Crystal	Symmetry	System	Theory	Result
BaBi₂O₆	P3̄1m, trigonal	-	optB86b-vdW	density 6.84 g/cm³; energy above competing phases 17 meV/atom
Sr4SbCl5	Immm	-	r2SCAN+rVV10	volume 32.0 Å³ per atom
Ho3Ir	Pnma	(111) surface	r2SCAN meta-GGA	surface energy 1.19 J/m²
PtIrCl₈	C2/m, monoclinic	-	r2SCAN+rVV10	density 4.73 g/cm³; energy above competing phases 36 meV/atom; cohesive energy 3.04 eV/atom
Rb₂Li₃GaO₄	Ibam, orthorhombic	-	HSE06 hybrid DFT	calculated band gap 5.32 eV
copper Σ5(210) tilt boundary with silver as a segregated impurity	-	-	VASP (PBEsol)	work of separation 2.75 J/m²; segregation energy -0.539 eV per solute; embrittling potency 0.136 eV per solute; segregation energy of the least bound solute -0.539 eV
Rh₃Zn₂Ge	P4/nmm, tetragonal	-	r2SCAN meta-GGA	net moment 0.00 μB per atom
SnGeS₂	P2/m, monoclinic	-	rev-vdW-DF2	density 4.60 g/cm³; energy above competing phases 32 meV/atom
MnOs	Pm3̄m, cubic	-	r2SCAN meta-GGA	net moment 1.51 μB per atom
HfO2: monoclinic HfO2 with 2 N and 1 O added, structure 61abc1	-	-	r2SCAN meta-GGA	energy from the start -4.18 eV
Ni₂GaGe₂Sb	R3̄m, rhombohedral	-	r2SCAN meta-GGA	energy of formation -0.16 eV per atom
PbSb2F12	Pa-3	-	HSE06 hybrid DFT	calculated band gap 6.78 eV